{"formula": "S2 Se2 V1 W1", "sg": "P-6m2", "case": "uniaxial strain ∥ [1-100]: +2%", "xc": "LDA", "N(E) within ~0.2 eV of EF [states/eV per atom]": 0.566, "maximum spin magnetic moment on a single atom [μ_B]": 0.000}
{"formula": "Nb7V intermetallic", "sg": "P2/m", "xc": "PBEsol", "N(E) within ~0.2 eV of EF [states/eV per atom]": 1.488}
{"formula": "Ti4AlN5", "sg": "R-3m", "xc": "PBE", "N(E) within ~0.2 eV of EF [states/eV per atom]": 0.322}
{"formula": "C1 Si7", "sg": "R3", "case": "uniaxial [11-20] strain of -1.5%, laterally clamped", "xc": "PBEsol", "N(E) within ~0.2 eV of EF [states/eV per atom]": 0.148, "energy relative to the unstrained structure [meV/atom]": 2.126, "uniaxial stress σ (positive in tension) [GPa]": -2.919}
{"formula": "CoNiGeSi", "sg": "P21/m", "case": "+2% biaxial strain in the (010) plane, other dimensions held", "xc": "revPBE", "N(E) within ~0.2 eV of EF [states/eV per atom]": 0.454, "energy relative to the unstrained structure [meV/atom]": 10.93, "mean in-plane normal stress in the tension-positive convention [GPa]": 6.379}
{"formula": "Pb1 Se2 Te2 Ti1", "case": "2D sheet, lattice parameters set to TiSnSe2Te2 values", "xc": "rVV10", "N(E) within ~0.2 eV of EF [states/eV per atom]": 0.481}
{"formula": "C1 Mo2 N3 Nb2", "sg": "I4/mmm", "case": "at 10 gigapascals", "xc": "SCAN", "N(E) within ~0.2 eV of EF [states/eV per atom]": 0.540}
{"formula": "Pd2 Se1 Te1", "sg": "P-6m2", "case": "(11-20) in-plane biaxial strain of +2%", "xc": "PBEsol", "N(E) within ~0.2 eV of EF [states/eV per atom]": 0.528}
{"formula": "C2 Ge2 Pb1 Si3", "sg": "P3m1", "xc": "LDA", "N(E) within ~0.2 eV of EF [states/eV per atom]": 0.189}
{"formula": "strontium titanium niobium oxide Sr2TiNbO6", "sg": "P4/mmm", "case": "lattice parameters set to Sr2HfNbO6 values", "xc": "r2SCAN", "N(E) within ~0.2 eV of EF [states/eV per atom]": 0.233}
{"formula": "Al1 Co1 Ge1 Ru1", "sg": "P4mm", "xc": "optB88-vdW", "N(E) within ~0.2 eV of EF [states/eV per atom]": 0.406, "average Fermi velocity [10⁵ m/s]": 3.749, "electron spin polarization in an energy window around EF [%]": 3.10, "maximum spin magnetic moment on a single atom [μ_B]": 0.378}
{"formula": "BSi2N", "sg": "Pmm2", "xc": "LDA", "N(E) within ~0.2 eV of EF [states/eV per atom]": 0.180, "average Fermi velocity [10⁵ m/s]": 8.109}
{"formula": "NbC (niobium monocarbide)", "sg": "Fm-3m", "case": "lattice parameters set to VC values", "xc": "PBEsol", "N(E) within ~0.2 eV of EF [states/eV per atom]": 0.284, "average Fermi velocity [10⁵ m/s]": 9.598, "Hill-averaged shear modulus GH [GPa]": 352.9, "VRH Young's modulus [GPa]": 916.3, "elastic constant C11 [GPa]": 1682, "elastic constant C12 [GPa]": 295.5, "experiment": "unstrained NbC (B1, Fm-3m): shear modulus 188 GPa (300 K); unstrained NbC (cubic, Fm-3m): Young's modulus 500 GPa (300 to 700 K)"}
{"formula": "A15 Mo3Ga", "sg": "Pm-3n", "case": "(110) in-plane biaxial strain of -1.2%", "xc": "PBEsol", "N(E) within ~0.2 eV of EF [states/eV per atom]": 0.436, "energy relative to the unstrained structure [meV/atom]": 6.345, "mean in-plane normal stress in the tension-positive convention [GPa]": -5.559}
{"formula": "vanadium zirconium selenide VZrSe4", "case": "2D sheet, ε_biax = +1.2% in plane", "xc": "PBEsol", "N(E) within ~0.2 eV of EF [states/eV per atom]": 0.579, "electron spin polarization in an energy window around EF [%]": 85.22, "maximum spin magnetic moment on a single atom [μ_B]": 1.149}
{"formula": "ZrTiNbN3", "sg": "Imm2", "case": "-0.8% biaxial strain in the (001) plane", "xc": "r2SCAN", "N(E) within ~0.2 eV of EF [states/eV per atom]": 0.379}
{"formula": "MnFe2Pt intermetallic", "sg": "Pmm2", "case": "uniaxial strain ∥ [010]: -1.5%", "xc": "PBE", "N(E) within ~0.2 eV of EF [states/eV per atom]": 0.844, "electron spin polarization in an energy window around EF [%]": -18.13, "maximum spin magnetic moment on a single atom [μ_B]": 3.357, "energy relative to the unstrained structure [meV/atom]": 0.450, "uniaxial stress σ (positive in tension) [GPa]": -0.672}
{"formula": "Te (tellurium)", "sg": "Pm-3m", "case": "at 4 gigapascals", "xc": "LDA", "N(E) within ~0.2 eV of EF [states/eV per atom]": 0.511, "average Fermi velocity [10⁵ m/s]": 16.71}
{"formula": "NbWSSe3", "sg": "P3m1", "case": "+2% biaxial strain in the (0001) plane", "xc": "vdW-DF", "N(E) within ~0.2 eV of EF [states/eV per atom]": 0.527}
{"formula": "Nb3Mo3PtAl", "sg": "Pmm2", "case": "-3% uniaxial strain along [100], other dimensions held", "xc": "PBEsol", "N(E) within ~0.2 eV of EF [states/eV per atom]": 1.086, "energy relative to the unstrained structure [meV/atom]": 21.49, "uniaxial stress σ (positive in tension) [GPa]": -14.60}
{"formula": "Heusler FeCo2In", "sg": "Fm-3m", "xc": "RPBE", "remark": "doubtful", "N(E) within ~0.2 eV of EF [states/eV per atom]": 0.334, "electron spin polarization in an energy window around EF [%]": 21.69}
{"formula": "Cr2PAs", "sg": "P-6m2", "xc": "optB88-vdW", "N(E) within ~0.2 eV of EF [states/eV per atom]": 0.626, "electron spin polarization in an energy window around EF [%]": 24.13, "maximum spin magnetic moment on a single atom [μ_B]": 2.255}
{"formula": "strontium titanium ruthenium oxide Sr2TiRuO6", "sg": "P4/mmm", "case": "(100) in-plane biaxial strain of +2.4%", "xc": "PBEsol", "N(E) within ~0.2 eV of EF [states/eV per atom]": 0.355, "electron spin polarization in an energy window around EF [%]": 5.35, "maximum spin magnetic moment on a single atom [μ_B]": 0.164}
{"formula": "NbNiGe2Si2", "sg": "C2", "xc": "PBE", "N(E) within ~0.2 eV of EF [states/eV per atom]": 0.692}
{"formula": "WTiS2Te2", "sg": "P-6m2", "xc": "PBE+D3(BJ)", "N(E) within ~0.2 eV of EF [states/eV per atom]": 0.659, "electron spin polarization in an energy window around EF [%]": 30.49, "maximum spin magnetic moment on a single atom [μ_B]": 0.195}
{"formula": "titanium tungsten aluminum carbide TiWAlC", "sg": "P-6m2", "case": "at 8 gigapascals", "xc": "r2SCAN", "N(E) within ~0.2 eV of EF [states/eV per atom]": 0.521}
{"formula": "TiTaRu2 intermetallic", "sg": "Pmma", "xc": "PBE", "N(E) within ~0.2 eV of EF [states/eV per atom]": 0.687}
{"formula": "AuCu6 intermetallic", "sg": "R-3m", "xc": "PBEsol", "N(E) within ~0.2 eV of EF [states/eV per atom]": 0.301}
{"formula": "Mo1 Re1 S2 Te2", "sg": "P3m1", "case": "(0001) in-plane biaxial strain of -2%", "xc": "r2SCAN", "N(E) within ~0.2 eV of EF [states/eV per atom]": 0.384}
{"formula": "B2 MgPd", "case": "uniaxial [001] strain of +3%, laterally clamped", "xc": "r2SCAN", "N(E) within ~0.2 eV of EF [states/eV per atom]": 0.402, "uniaxial stress σ (positive in tension) [GPa]": 2.140}
{"formula": "Pd3Ga intermetallic", "sg": "Pm-3m", "xc": "PBE", "N(E) within ~0.2 eV of EF [states/eV per atom]": 0.903, "average Fermi velocity [10⁵ m/s]": 3.140}
{"formula": "Li2Al intermetallic", "sg": "Cmcm", "xc": "LDA", "N(E) within ~0.2 eV of EF [states/eV per atom]": 0.260}